gaseous AlH(SH), name: hydrido(sulfanyl)aluminium; binary-encounter-Bethe (BEB) theory on G0W0 levels//ωB97X-D3(BJ) (remark: not checked against measurements); electron energy at the peak of the ionization cross section 54 eV
zinc-blende GaAs (F-43m), interstitial Ag, in its lowest form at each charge; hybrid DFT (HSE06); change in formation energy at a hydrostatic volume change of -1.5% (charge +1, Fermi level at the valence band top) 122 meV; change in formation energy at a hydrostatic volume change of +1.5% (charge +1, Fermi level at the valence band top) -116 meV; change in formation energy at -2% biaxial strain in the (001) plane (charge +1, Fermi level at the valence band top) 267 meV; change in formation energy at +2% biaxial strain in the (001) plane (charge +1, Fermi level at the valence band top) -42 meV; change in formation energy at -1% strain under uniaxial stress along [110] (charge +1, Fermi level at the valence band top) 104 meV; change in formation energy at +1% strain under uniaxial stress along [110] (charge +1, Fermi level at the valence band top) -11 meV
fluorine-passivated Si(100)-2×1 surface with one fluorine atom on each dimer atom, etch step (*Si)2SiF2 + Br2(g) → (*Si)SiBrF2 + *SiBr (Br2 breaking the Si-Si back bond; once the site has reacted with 1 F2), cell area 1.18 nm²; r2SCAN+rVV10 (remark: this method missed its lab check on barriers; a lower path may exist); activation barrier (from the adsorbed state) 0.64 eV; transition-state energy (relative to the separated reactants) 0.37 eV; reverse barrier 1.80 eV; overall barrier (largest rise from any state to a later one) 0.64 eV
InGaZnO₄ in the amorphous phase, Zn atom (bonded to 4 O; 3.55 Å from the defect) at an O vacancy with one H 4.1 Å away (charge -1; as H on metal; the missing O was bonded to 2 Ga and 1 Zn; the metals nearest to the vacant site are In at 2.0 Å, In at 2.1 Å, In at 2.4 Å, Ga at 2.8 Å and Ga at 3.5 Å); LAK on r2SCAN geometries (remark: such values missed their lab check; a learned potential made the glass; it may ionize in a larger cell; metals trap two of the electrons, and in HSE06 such forms are almost never as stable as charge +1); quadrupole coupling C_Q of ⁶⁷Zn 25.2 MHz